compound & space group & case & method & remark & result \\
\hline
cubic OsAl & Pm-3m & 0.2 at.% excess Os & PBEsol + transition-state theory with r2SCAN vibrations & the same calculation in r2SCAN missed its lab check on diffusion in compounds; a lower path may exist & Arrhenius activation energy of the mass-transport diffusion coefficient of complete formula units (not a tracer coefficient) at 300 °C 4.95 eV; common logarithm of the net-transport formula-unit diffusivity (not a tracer diffusivity) in cm²/s at 100 °C -66.7; common logarithm of the net-transport formula-unit diffusivity (not a tracer diffusivity) in cm²/s at 300 °C -43.9; common logarithm of the net-transport formula-unit diffusivity (not a tracer diffusivity) in cm²/s at 400 °C -37.4 \\
H interstitial in amorphous InGaZnO4 (cooling rate 270 K/ps) & - & charge -1, as a hydroxyl whose O is bonded to Zn at 2.01 Å, Zn at 2.07 Å, Zn at 2.07 Å, with the next O 2.46 Å from H & r²SCAN & a learned potential made the glass; this method's wavenumbers just missed their lab check & harmonic vibrational frequency of the O-H stretch 3654 cm-1; r(O–H) 0.971 Å; Bader charge on H 0.60 e \\